Compound, Space group, Case, Method, Result
TiNbSe4, "P2/m, #10", -1% biaxial strain in the (001) plane, rVV10, "average DOS within approximately ±0.2 eV of the Fermi level 0.525 states/eV per atom; strain energy E_s 1.850 meV/atom; average in-plane normal stress (+ tensile, − compressive) -1.403 GPa"
MgCuGa, P-62m, on the lattice of MgCuAl, HSE06, average DOS within approximately ±0.2 eV of the Fermi level 0.260 states/eV per atom
alpha-tin, -, +1.6% uniaxial strain along [001], HSE03, average DOS within approximately ±0.2 eV of the Fermi level 0.017 states/eV per atom
WNb, P21/m, on the lattice of TaNb, HSE06, average DOS within approximately ±0.2 eV of the Fermi level 0.712 states/eV per atom; average v_F 5.563 10⁵ m/s
Ru2Mo3N5, P-6m2, -, PBEsol, average DOS within approximately ±0.2 eV of the Fermi level 0.627 states/eV per atom
IrPt, "R-3m, #166", -, r2SCAN, average DOS within approximately ±0.2 eV of the Fermi level 1.196 states/eV per atom; average v_F 4.747 10⁵ m/s
CaLaYAg, "P4mm, #99", -, HSE06, average DOS within approximately ±0.2 eV of the Fermi level 1.034 states/eV per atom
LaPdSn, P-62m, -, TM, average DOS within approximately ±0.2 eV of the Fermi level 0.306 states/eV per atom